Computed values

Si(111), with one H on each top Si atom, etch step H2O2(g) → H2O (near the surface, with no covalent bond to it) + O (on its neighbour Si and the site's own Si), with the surface's Si-Si (the named bond) parted (the first reaction of H2O2 near the Si-Si back bond of (*Si)2SiF2; once the site has reacted with 1 HF), 1.15 nm² cell; HSE06-D3(BJ)//r²SCAN+rVV10 with a CCSD(T) cluster correction (remark: not checked against measurements); adsorption energy E_ads prior to reaction, with negative values for exothermic adsorption: -0.29 eV; reaction energy from the separated reactants to the product: -5.49 eV
amorphous SiO₂ with 4.1 × 10¹⁴ Si-CH₃ groups/cm², etch step (*O)3Si(CH3) + HF(g) → (*O)3SiF + CH4(g) (HF replacing CH3), reacting Si initially has nearest neighbors O at 1.61, 1.64 and 1.66 Å and C at 1.84 Å and loses its bond to the one at 1.84 Å, 1.45 nm² cell; r²SCAN+rVV10 (remark: not checked against measurements; one patch of a glass that a learned potential made; one site of one small amorphous model); adsorption energy ΔE_ads of the unreacted species (more negative = more strongly bound): -0.44 eV